DFT results

Task: estimate the r2SCAN+rVV10 result for the band of the symmetric C-H stretch of CH3 bonded to Si (3 modes per cell) at the reacting site before the step O-SiMe3* + AlCl3 → O-AlCl2* + SiMe3Cl (earlier: SiMe3(NMe2) binds at O-H and loses NMe2 as HNMe2) on low-cristobalite SiO2(101) (single-silanol coverage: 4.9 nm⁻²) (cell area 1.6 nm²).
Answer: mean length of the bonds involved in the stretch 1.095 Å and longitudinal interatomic force constant (Cartesian IFC) of the bond 30.0 eV/Å²